BaEuTi2O5 in I4mm; MACE-MPA-0 (machine-learned potential); E$_{f}$: -2.99 eV/atom
ordered BaInAs$_{0.75}$P$_{0.25}$ in Pm; HSE06 (remark: doubtful: it includes the strain energy of another functional's geometry); E$_{f}$: -0.93 eV/atom
Ir$_{3}$Fe$_{13}$ in P4/mmm; LDA (remark: doubtful: it includes the strain energy of another functional's geometry); E$_{f}$: 0.11 eV/atom
SnPt$_{3}$SeS$_{7}$ in Cm; HSE06+D3(BJ); E$_{f}$: -0.53 eV/atom
WTi$_{2}$ in P2$_{1}$/m; PBEsol; E$_{f}$: 0.01 eV/atom
NbCoGe$_{2}$ in P4/nmm; PBEsol; E$_{f}$: -0.39 eV/atom
Sc2CuGa2 in C2/m; PBEsol; E$_{f}$: -0.57 eV/atom
AlZnV$_{2}$Ti$_{2}$C$_{2}$ in Imm2; optPBE-vdW (remark: doubtful: it includes the strain energy of another functional's geometry); E$_{f}$: -0.58 eV/atom